DFT results

Compound	System	Functional	Zr-Cl bond length (bond that breaks during the reaction) [Å]	Zr–Cl Mayer BO (bond cleaved in the reaction)	H-S bond length (bond that breaks during the reaction) [Å]	H–S Mayer BO (bond cleaved in the reaction)	d(Zr–S) for the bond formed by the reaction [Å]	Mayer bond index of the Zr-S bond that the reaction creates
reactant adduct in the vapor-phase protolysis step ZrCl4 + CH3SH → Zr(CH3S)Cl3 + HCl	singlet	ωB97X-D3(BJ)	2.34	1.05	1.34	0.94	2.78	0.44